Simulation summary

When Nb substituting for C in 4H-silicon carbide (4H polytype, quasi-cubic (k) C site, charge +1, Nb relaxed off the site, no free-carrier scattering, 1e20 defects/cm³) is calculated with HSE06 (partly with r2SCAN force constants) + T-matrix and Boltzmann transport (remark: the same calculation in r2SCAN missed its lab check on dopants that give free carriers; the defect's scattering is probably a little low; from a small supercell, whose images affect the defect strongly), the lattice thermal conductivity perpendicular to the c axis at 300 K is 144 W m⁻¹ K⁻¹ and the κ_L ∥ c at 300 K is 133 W m⁻¹ K⁻¹.